Calculations on Co2Al3 (P-3m1, no. 164) with BEEF-vdW yield a calculated band gap Eg of 0.0 eV.
Calculations on Ni5Ag3 (Fmmm, no. 69) with PBEsol+DMFT yield a highest long-lived on-site d-electron moment in the paramagnetic (PM) phase of 0.426 μ_B, a highest instantaneous on-site magnetic moment of the d electrons of 1.020 μ_B and an effective mass enhancement of 2.861.